Calculated properties

SrLa$_{2}$SnO$_{6}$ (space group P2$_{1}$/c, #14) | DFT (LDA) (remark: doubtful) | hole mass (harmonic mean over directions): 1.733 m_e